Calculations on a Pd substitutional on Al (Pd_Al) in zincblende AlSb with r²SCAN+rVV10 yield a d_min(Pd–Sb), q = 0 of 2.60 Å, an off-center displacement of Pd (charge state 0) of 0.10 Å, a d_min(Pd–Sb), q = -2 of 2.58 Å, an off-center displacement of Pd (charge state -2) of 0.02 Å, a d_min(Pd–Sb), q = -3 of 2.55 Å and an off-center displacement of Pd (charge state -3) of 0.04 Å.